First-principles data

formula, space group, functional, result
monoclinic LiScSi2O6, P21/c, r2SCAN meta-GGA, absolute value of eQV_zz/h at the scandium nucleus 6.12 MHz; maximum scandium nuclear quadrupole resonance (NQR) frequency 1.20 MHz
tetragonal BaPtGaAl2, I4mm, r2SCAN meta-GGA, absolute value of eQV_zz/h at the gallium nucleus 5.41 MHz; maximum gallium nuclear quadrupole resonance (NQR) frequency 2.71 MHz; electric field gradient (EFG) Vzz at aluminum nuclei 1.64 ×10²¹ V/m²; Al-site field-gradient asymmetry parameter 0.07; absolute value of eQV_zz/h at the aluminum nucleus 5.80 MHz; maximum aluminum nuclear quadrupole resonance (NQR) frequency 1.74 MHz